First-principles data

gas-phase formation of Ir(SiCl₃)(CO)₃ and SiCl₄ from IrCl(CO)₃ and Si₂Cl₆ by silylation by ωB97X-D3(BJ) → reacting Ir-Cl bond length in reactant 1 2.33 Å, Ir-Cl Mayer BO (reacting bond, reactant 1) 0.75, first reactant's Hirshfeld charge on iridium 0.00 e, length of the reacting Si–Si bond in the second reactant 2.31 Å, Mayer bond order of the reacting Si–Si bond in the second reactant 0.90, Hirshfeld atomic charge of Si at the reaction center in reactant 2 0.24 e
IrCl₃ + SiH(CH₃)₃ → IrHCl₂ + SiCl(CH₃)₃ TS (ligand exchange, gas phase), triplet path, step 2 of 2 by ωB97X-D3(BJ) → distance between the Ir and Cl atoms whose bond is broken in the reaction 2.36 Å, MBO(Ir–Cl) for the bond broken during the reaction 0.57, distance between the Si and H atoms whose bond is broken in the reaction 2.74 Å, MBO(Si–H) for the bond broken during the reaction 0.04, r(Ir–H) for the bond made in the reaction 1.54 Å, Mayer bond order for the iridium–hydrogen bond established in the course of the reaction 0.91